compound; symmetry; system; functional; remark; result
CuLa3; #62; -; r2SCAN+SOC; -; density of states within about 0.4 eV of the Fermi level 1.175 states/eV per atom
Ti8Co2PdSb4; C2; -; r2SCAN+SOC; -; density of states within about 0.4 eV of the Fermi level 0.856 states/eV per atom
mitrofanovite Pt3Te4; -; iodine substitutional on tellurium (ITe) (site 1 of 2), 1 out of 16; HISS; -; density of states within about 0.4 eV of the Fermi level 0.259 states/eV per atom
AlZn4Ca2Ge3; #115; gallium substitutional on germanium (GaGe) (5-fold site), 1 out of 12; DFT-LDA; -; density of states within about 0.4 eV of the Fermi level 0.214 states/eV per atom
TiHfAsP; #187; zirconium substitutional on hafnium (ZrHf), 1 out of 8; SG4; -; density of states within about 0.4 eV of the Fermi level 0.343 states/eV per atom
TiTe (titanium monotelluride); #129; neutral tellurium vacancy (VTe), 32 atoms per supercell; r²SCAN; -; density of states within about 0.4 eV of the Fermi level 0.713 states/eV per atom
TiScO; #129; tungsten substitutional on titanium (WTi), 1 out of 8; PBEsol+U; -; density of states within about 0.4 eV of the Fermi level 0.739 states/eV per atom
Ba8La; I4/mmm; -; WC; -; density of states within about 0.4 eV of the Fermi level 1.399 states/eV per atom
Al5Rh6Ti; #65; -; HSE; -; density of states within about 0.4 eV of the Fermi level 0.348 states/eV per atom
Zr5ZnSb3; P63/mcm; neutral Zr vacancy (8-fold site), 36-atom cell; rMS-RPBEl; -; density of states within about 0.4 eV of the Fermi level 0.522 states/eV per atom
Pt12RhIr2; #87; -; r²SCAN; -; "density of states within about 0.4 eV of the Fermi level 1.423 states/eV per atom; energy of mixing from RhPt4 and IrPt4 in the I4/m structure -1.495 meV/atom"
Ga2Ir3La3; #11; neutral iridium vacancy (VIr) (8-fold site), 32 atoms per supercell; HSE; -; density of states within about 0.4 eV of the Fermi level 0.516 states/eV per atom
NbHf4N5; #87; -; MN15-L; -; density of states within about 0.4 eV of the Fermi level 0.247 states/eV per atom
PdLi2Sb; #216; neutral lithium-on-antimony antisite defect (LiSb), 32 atoms per supercell; GGA-PBEsol; -; density of states within about 0.4 eV of the Fermi level 0.308 states/eV per atom
Ag3Y3Si2Ge; #189; -; GGA-PBEsol; -; density of states within about 0.4 eV of the Fermi level 0.208 states/eV per atom
Ca2Ag5Zn2; P4/mmm; Cd substituting for Zn, 1 in 8; GAM; -; density of states within about 0.4 eV of the Fermi level 0.401 states/eV per atom
Sn4Pd2Sb; #166; -; r²SCAN; -; density of states within about 0.4 eV of the Fermi level 0.452 states/eV per atom
Sn3InNi2; #224; -; DFT-LDA; -; "density of states within about 0.4 eV of the Fermi level 0.359 states/eV per atom; highest zone-centre vibration of the computed cell 204.7 cm⁻¹"
Ga3B15P16O2; #8; mid pair; DFT-LDA; -; density of states within about 0.4 eV of the Fermi level 0.023 states/eV per atom
body-centered cubic molybdenum; -; -; HSE; -; density of states within about 0.4 eV of the Fermi level 0.472 states/eV per atom
Mo3NbSe6Te2; #156; neutral molybdenum vacancy (VMo) (site 2 of 3), 36 atoms per supercell; rVV10; -; density of states within about 0.4 eV of the Fermi level 0.489 states/eV per atom
AuCoIr2La6; #146; manganese substitutional on iridium (MnIr) (next to 1 Co and 6 La), 1 out of 6; HISS; -; "density of states within about 0.4 eV of the Fermi level 0.690 states/eV per atom; spin polarisation near the Fermi level -7.63 %; net spin moment of the cell 2.644 μB; largest spin moment on one atom 4.364 μB"
Mn5Li7O12; #10; ruthenium substitutional on manganese (RuMn) (site 1 of 3), 1 out of 10; r²SCAN; doubtful; "density of states within about 0.4 eV of the Fermi level 0.069 states/eV per atom; spin polarisation near the Fermi level 87.65 %; net spin moment of the cell 31 μB; largest spin moment on one atom 3.438 μB"
VMoSe4; #51; -; DFT-LDA; -; "density of states within about 0.4 eV of the Fermi level 0.646 states/eV per atom; largest spin moment on one atom 0.001 μB"
D019 Co3W; #194; iridium substitutional on tungsten (IrW), 1 out of 6; GGA-PBEsol; -; "density of states within about 0.4 eV of the Fermi level 1.012 states/eV per atom; spin polarisation near the Fermi level 1.15 %; net spin moment of the cell 7.116 μB; largest spin moment on one atom 0.491 μB"
Ga2Cu5Au; #139; neutral gold-on-copper antisite defect (AuCu) (next to 2 Au, 6 Cu and 4 Ga), 32 atoms per supercell; GGA-PBEsol; -; density of states within about 0.4 eV of the Fermi level 0.300 states/eV per atom
WB; C2/c; -; rev-vdW-DF2; -; density of states within about 0.4 eV of the Fermi level 0.381 states/eV per atom
PdCuAsO; P4/nmm; neutral Pd vacancy, 32-atom cell; r2SCAN-L; -; density of states within about 0.4 eV of the Fermi level 0.441 states/eV per atom
AlTi3N2 MAX phase; -; manganese substitutional on titanium (MnTi) (6-fold site), 1 out of 24; r2SCAN+rVV10; -; "density of states within about 0.4 eV of the Fermi level 0.441 states/eV per atom; spin polarisation near the Fermi level 1.00 %; net spin moment of the cell 2.976 μB; largest spin moment on one atom 3.697 μB"
MnAu2Ga; Pmmm; -; GGA-PBEsol; -; "density of states within about 0.4 eV of the Fermi level 0.498 states/eV per atom; largest spin moment on one atom 3.770 μB"
L12 Cu3Au; -; tantalum substitutional on copper (TaCu), 1 out of 24; HSE; -; density of states within about 0.4 eV of the Fermi level 0.297 states/eV per atom
FrTl2In; P21/m; neutral Tl interstitial, 32-atom cell; HSE12s; -; density of states within about 0.4 eV of the Fermi level 0.416 states/eV per atom